Compound  Case  Theory  Result
gaseous C12H24B3N3 (SMILES C1CCN2B(C1)N1CCCCB1N1CCCCB21)  from the crystal with space group C2/c, 4 formula units per primitive cell, an ordered model of a disordered crystal  rev-vdW-DF2  dipole moment 0.02 D; mean B-N bond length 1.443 Å; mean B-C bond length 1.589 Å
gaseous Ru(CH2CHCH2)2(NH2)2  -  ωB97X-D3(BJ)  dipole moment 1.68 D